We ran DFT-HSE06 on Ra2ZnF6 (space group Fm-3m) and found that its magnetic moment is 0.00 μB/atom.

We ran r2SCAN+rVV10 on K3NbSe4 (space group Pnma) and found that its magnetic moment is 0.00 μB/atom.

When NaInI4 (space group Pmn21) is calculated with r2SCAN+rVV10, the magnetic moment is 0.00 μB/atom.

When IrBeSi (space group Pnma) is calculated with DFT-r2SCAN, the magnetic moment is 0.00 μB/atom.

We ran DFT-r2SCAN on Li2BiInS4 (space group P2/m) and found that its magnetic moment is 0.00 μB/atom.

When stannite-type Cu2ZnGeS4 is calculated with DFT-HSE06, the magnetic moment is 0.00 μB/atom.

We ran DFT-HSE06 on YCd2InS4 (space group R-3m) and found that its magnetic moment is 0.00 μB/atom.

When Tl2GeI4 (space group Pbca) is calculated with r2SCAN+rVV10, the magnetic moment is 0.00 μB/atom.

When SrPmAlO4 (space group I4mm) is calculated with DFT-r2SCAN (remark: 4f moments left out), the magnetic moment is 0.00 μB/atom.

When NaLi2VO4 (space group Pmn21) is calculated with r2SCAN+rVV10, the magnetic moment is 0.00 μB/atom.

When YOs2Si2 (space group I4/mmm) is calculated with DFT-r2SCAN, the magnetic moment is 0.00 μB/atom.

We ran DFT-r2SCAN on Zr5Ge3C (space group P6_3/mcm) and found that its magnetic moment is 0.00 μB/atom.